Compound & Symmetry & System & Method & 100 × F$_{cubic}$/F$_{harmonic}$ at classical thermal displacements & Γ$_{4ph}$ as a percentage of Γ$_{total}$ for heat-carrying phonons & Tunnelling contribution as a percentage of thermal conductivity \\
\hline
tetragonal WSi$_{2}$ & I4/mmm & at a temperature of 300 K & r2SCAN & 11 & 3 & 0.00 \\
triclinic CeHf$_{3}$O$_{8}$ (cerium hafnium oxide) & P$\bar{1}$ & at a temperature of 600 K & r2SCAN & 18 & 13 & 41 \\
Na2Dy2B2TeO10 & P21/c & at 300 K & r2SCAN & 14 & 10 & 11 \\
orthorhombic Pr$_{2}$TiO$_{5}$ (praseodymium titanium oxide) & Pnma & at a temperature of 600 K & r2SCAN & 20 & 10 & 27 \\
cubic TiRuIrAl intermetallic & F$\bar{4}$3m & at a temperature of 600 K & r2SCAN & 13 & 5 & 1 \\
tetragonal AgInTe$_{2}$ (silver indium telluride) & P$\bar{4}$m2 & at a temperature of 300 K & r2SCAN+rVV10 & 23 & 37 & 3 \\
BiFeIn2O6 & R3 & at 300 K & r2SCAN+U & 17 & 5 & 11 \\
monoclinic Cs$_{4}$IrO$_{4}$ (cesium iridium oxide) & C2/m & at a temperature of 300 K & r2SCAN & 24 & 14 & 15 \\
spinel Lu$_{2}$CdS$_{4}$ & - & at a temperature of 300 K & r2SCAN & 20 & 9 & 3 \\
wurtzite-stannite copper zinc germanium sulfide & - & T = 300 K & r2SCAN & 21 & 13 & 2 \\
BiCuP2Se6 & R-3 & at 300 K & r2SCAN+rVV10 & 18 & 13 & 12 \\
monoclinic MgHgSe$_{2}$ (magnesium mercury selenide) & Cm & at a temperature of 300 K & r2SCAN+rVV10 & 23 & 31 & 9 \\